compound  space group  case  functional  calculated energy gap [eV]  measured
HfO2  No. 152  applied [11-20]–[1-100] shear of +4.5%  DFT-PBEsol  4.5  unstrained HfO2 (phase not stated): band gap = 5.55 eV
Sc3Ga2AlN6  Cm  at 4 GPa  r2SCAN+D3(BJ)  2.5  -
In3ScAl2N6  P31m  -1.6% uniaxial strain along [11-20]  HSEsol  2.2  -
PbMgF4  No. 31  -  GLLB-SC  7.2  -